CoVO4 (space group C2/m)
functional: r2SCAN+U
specific isochoric heat capacity c_v at T = 298 K: 0.585 J/(g K)

ZnFeTi(PO4)3 (space group R3c)
functional: r2SCAN+U
specific isochoric heat capacity c_v at T = 298 K: 0.648 J/(g K)

KNaAl2O(AsO4)2 (space group Pnma)
functional: r²SCAN
specific isochoric heat capacity c_v at T = 298 K: 0.650 J/(g K)

Bi2O2(SeO4) (space group Ccce)
functional: r²SCAN
specific isochoric heat capacity c_v at T = 298 K: 0.299 J/(g K)

BaAuSeF (space group Cmme)
functional: r²SCAN
specific isochoric heat capacity c_v at T = 298 K: 0.221 J/(g K)

ordered Mg0.25Cd0.75Te (space group Amm2)
functional: r2SCAN+rVV10
specific isochoric heat capacity c_v at T = 298 K: 0.221 J/(g K)

stannous hydrogen phosphate (space group P21/c)
functional: r2SCAN+rVV10
specific isochoric heat capacity c_v at T = 298 K: 0.497 J/(g K)

c-boron nitride
functional: r²SCAN
specific isochoric heat capacity c_v at T = 298 K: 0.634 J/(g K)

chromium phosphorus tetrasulfide (space group P-1)
functional: r2SCAN+rVV10
specific isochoric heat capacity c_v at T = 298 K: 0.596 J/(g K)

Li2CdI4 (space group I-4)
functional: r2SCAN+rVV10
specific isochoric heat capacity c_v at T = 298 K: 0.261 J/(g K)

Al2(Se2O5)(SeO3)2 (space group Pc)
functional: r²SCAN
specific isochoric heat capacity c_v at T = 298 K: 0.555 J/(g K)

antimony(V) fluoride (space group C2/c)
functional: r2SCAN+rVV10
specific isochoric heat capacity c_v at T = 298 K: 0.551 J/(g K)

MnNbVO6 (space group Cm)
functional: r2SCAN+U
specific isochoric heat capacity c_v at T = 298 K: 0.570 J/(g K)

mercuric molybdate (space group C2/c)
functional: r²SCAN
specific isochoric heat capacity c_v at T = 298 K: 0.316 J/(g K)

K3BaCu7S6 (space group C2/m)
functional: r²SCAN
specific isochoric heat capacity c_v at T = 298 K: 0.447 J/(g K)

LiInRh4O8 (space group F-43m)
functional: r²SCAN
specific isochoric heat capacity c_v at T = 298 K: 0.390 J/(g K)